Computed values

## Ba3OS2 in C2/c, monoclinic
r2SCAN with spin–orbit coupling results
valence-band spin splitting: 0.00 meV
coefficient α of the SOC-induced valence-band spin splitting: 0.00 eV Å
energy separation of the spin-split conduction bands: 0.00 meV
spin-splitting coefficient α for conduction electrons: 0.00 eV Å

## NiPt12Ga3 in P4/mmm, tetragonal
r2SCAN results
computed E_gap with SO coupling: 0.00 eV

## LaY4Sb5 in Immm
r2SCAN+rVV10 results
heat of formation: -1.42 eV per atom

## Cs2CoVSe4 in Fddd, orthorhombic
r2SCAN+rVV10 results
atomic volume: 31.6 Å3/atom

## LaPd3In2 in Pnma
r2SCAN results
Fermi-level DOS projected onto La 5d orbitals (per eV per La atom): 0.58
Fermi-level DOS projected onto La 4f orbitals (per eV per La atom): 0.061
Fermi-level DOS projected onto Pd 4d orbitals (per eV per Pd atom): 0.19
Fermi-level DOS projected onto In 5s orbitals (per eV per In atom): 0.076
Fermi-level DOS projected onto In 5p orbitals (per eV per In atom): 0.39

## Rb3WF6 in P4/mnc
r2SCAN+U results
in-plane electron effective mass m*_ab: 0.51 m₀
electron effective mass along [001]: 0.53 m₀

## TiFeNiIr in Pmmm, orthorhombic
r2SCAN results
atomic volume: 12.9 Å3/atom

## Y2Mg2Cu3 in C2/m, monoclinic
r2SCAN results
Bader partial charge averaged over Y sites: 1.33 e
Bader partial charge averaged over Mg sites: 1.40 e
Bader partial charge averaged over Cu sites: -1.82 e

## C9H14ClNO4 in P-1
r2SCAN+rVV10 results
C44: 7.4 GPa
C55: 6.1 GPa
C66: 5.1 GPa
C14: 1.8 GPa
C15: -0.1 GPa
C16: -1.5 GPa

## Zr5Mn in P4/mmm, tetragonal
r2SCAN results
spontaneous magnetization: 0.30 T
P(E_F): -24 %

## CH3NdO7S in P43, tetragonal
r2SCAN+rVV10 results
remark: 4f levels left out
computed energy band gap: 5.06 eV

## TiMnP in P-62m, hexagonal
r2SCAN results
real permittivity ε′ at 633 nm: 1.3
absorptive part ε_2 of the complex permittivity for 633 nm light: 23